Computed values

GeSiC2 (R3m) by HSE06@PBE → calculated direct gap E_g,dir 2.151 eV
NiSnSe (P213, #198), -3% biaxial (111) strain at constant perpendicular cell length by DFT-PBE (remark: doubtful) → energy relative to the unstrained structure 24.39 meV atom⁻¹
SnSi2C3 (P3m1, #156) by PET-OMAD-S (machine-learned potential) (remark: doubtful: it includes the strain energy of another functional's geometry) → E_f 0.60 eV atom⁻¹
CsCu3S2 (P-3m1, #164) by PBE+D3+SOC → average electron effective mass 0.49 m₀
Ta2WGe6 (C222, #21), -1.5% axial strain in the [100] direction by MACE-MPA-0 (machine-learned potential) → V/N 15.7 Å3/atom
IrCo2Pt (C2/m, #12), under biaxial strain of -1% in the (001) plane by PET-OMat-S (machine-learned potential) → energy relative to the unstrained structure 3.020 meV atom⁻¹, mean in-plane stress (negative in compression) -3.662 GPa
alpha-cristobalite silicon(IV) oxide (P41212, #92) by r2SCAN+rVV10 → E_f -3.04 eV atom⁻¹ [experiment: formation enthalpy -907.6 kJ/mol (α-cristobalite, 298.15 K)]
As4Sb2STe8 (C2/m, #12) by r2SCAN+rVV10 → volumetric mass density 6.106 g/cm³, mean distance to the closest neighbouring atom 2.845 angstrom, lattice parameter a 20.07 angstrom, cell length b 4.073 angstrom, unit-cell parameter c 13.80 angstrom, β (conventional cell) 129.7 °